hydroxylated monoclinic-phase ZrO2(001) at 7.5 bridging OH per nm², reaction O-Zr(C5H5)(NMe2)2* + H2O → O-Zr(C5H5)(NMe2)(OH)* + HNMe2 (co-reactant's ligand exchange; following O-H* + ZrCp(NMe2)3 → O-Zr(C5H5)(NMe2)2* + HNMe2; the grafted Zr is bonded to two O and one OH of the surface), simulation cell of area 1.07 nm²
functional: HSE06-D3(BJ)//r²SCAN+rVV10
theoretical electronic gap of the thin slab model with its surface states prior to the reaction step: 4.03 eV
vacuum-aligned highest occupied eigenvalue of the initial slab: -5.85 eV
slab LUMO energy relative to vacuum before the reaction step: -1.82 eV
theoretical electronic gap of the thin slab model with its surface states in the TS structure: 3.85 eV
theoretical post-reaction bandgap of the thin slab with surface states included and any volatile product desorbed: 4.08 eV
highest occupied level of the slab relative to the vacuum level after the reaction and removal of any gaseous product: -6.46 eV

fluorine-terminated silicon (110) with one Si-F bond per top-layer atom, etch step (*Si)(*SiF)SiF2 + F2(g) → (*Si)SiF3 + *SiF2 (F2 breaking the Si-Si chain bond; once the site has reacted with 1 F2), in-plane cell area of 1.25 nm²
functional: HSE06-D3(BJ)//r²SCAN+rVV10
remark: a ligand bridges two atoms, which the equation doesn't show; its k-points omit Γ, so the gap may be too wide; the molecule's second half may instead land elsewhere or escape
theoretical E_g of the thin slab with adsorbed products, surface states included: 2.44 eV

bare α-Al2O3(1-102) slab, etch step CF3I(g) → CF3 (on 1 Al and 1 O) + I (on 2 Al) (CF3I breaking its C-I bond), in-plane cell area of 1.22 nm²
functional: r²SCAN+rVV10
theoretical thin-slab bandgap (before the etch step, surface states included): 4.77 eV
theoretical thin-slab bandgap (transition state, surface states included): 1.82 eV
theoretical E_g of the thin slab with adsorbed products, surface states included: 3.70 eV

hydroxylated monoclinic HfO2 (-111) with terminal and bridging OH densities of 2.3 and 2.3 nm⁻² respectively, reaction OH* + H2O2 → OOH* + H2O (surface group's replacement), simulation cell of area 1.31 nm²
functional: r²SCAN+rVV10
remark: the reference surface relaxed to a lower form; the surface rearranged as it relaxed
theoretical electronic gap of the thin slab model with its surface states prior to the reaction step: 4.80 eV
theoretical post-reaction bandgap of the thin slab with surface states included and any volatile product desorbed: 4.57 eV

(10-10) α-quartz SiO2 bearing 7.6 vicinal OH groups per nm², etch step (*O)3Si(OH) + HF(g) + HF(g) → (*O)2SiF(OH) + *OH + HF(g) (HF breaking the Si-O back bond, with a second HF as the proton's relay), in-plane cell area of 1.31 nm²
functional: HSE06-D3(BJ)//r²SCAN+rVV10
theoretical thin-slab bandgap (before the etch step, surface states included): 7.54 eV
pre-reaction highest occupied energy level of the slab with respect to vacuum: -9.41 eV
lowest unoccupied level of the slab relative to the vacuum level before reaction: -1.87 eV
theoretical E_g (thin slab with surface states, after the step, any gaseous product desorbed): 7.52 eV
highest occupied energy level of the slab relative to vacuum after the reaction step and removal of any gaseous product: -9.29 eV
lowest unoccupied eigenvalue of the reacted slab, referenced to the vacuum level, with no gas-phase products present: -1.78 eV

AlN(10-10) with each surface Al terminated by one F and each surface N by one H, etch step *NH + HI(g) → I (on 1 Al) + *NH-H (HI splitting its H-I bond), in-plane cell area of 0.93 nm²
functional: HSE06-D3(BJ)//r²SCAN+rVV10
theoretical thin-slab bandgap (before the etch step, surface states included): 6.05 eV
pre-reaction highest occupied energy level of the slab with respect to vacuum: -9.18 eV
lowest unoccupied level of the slab relative to the vacuum level before reaction: -3.14 eV
theoretical thin-slab bandgap (transition state, surface states included): 4.37 eV
theoretical E_g of the thin slab with adsorbed products, surface states included: 4.60 eV

Ge(100)-(2×1):H with one H per dimer atom, etch step (*Ge)2(*GeH)Ge• + FNO(g) → (*Ge)2(*GeH)GeF + NO(g) (the dangling bond taking F from FNO), in-plane cell area of 1.28 nm²
functional: HSE06-D3(BJ)//r²SCAN+rVV10
remark: its k-points omit Γ, so the gap may be too wide
theoretical thin-slab bandgap (before the etch step, surface states included): 1.08 eV
pre-reaction highest occupied energy level of the slab with respect to vacuum: -5.12 eV
lowest unoccupied level of the slab relative to the vacuum level before reaction: -4.04 eV
theoretical E_g (thin slab with surface states, after the step, any gaseous product desorbed): 1.75 eV
highest occupied energy level of the slab relative to vacuum after the reaction step and removal of any gaseous product: -5.41 eV
lowest unoccupied eigenvalue of the reacted slab, referenced to the vacuum level, with no gas-phase products present: -3.66 eV

amorphous Si3N4 with F and NH surface densities of 4.3 and 4.3 nm⁻², respectively, etch step (*N)3SiF + Cl(g) → (*N)2SiClF + *N• (Cl• breaking the Si-N back bond, from the Si side), Si site with starting neighbours F 1.58 Å, N 1.73 Å, N 1.77 Å, N 1.80 Å, the 1.80 Å bond being cleaved, cell area 1.16 nm²
functional: HSE06-D3(BJ)//r²SCAN+rVV10
remark: its edge-sharing tetrahedra may be unusually reactive; one patch of a glass that a learned potential made; one site of one small amorphous model; the surface is metastable, as it has a lower form
theoretical E_g of the thin slab with adsorbed products, surface states included: 2.00 eV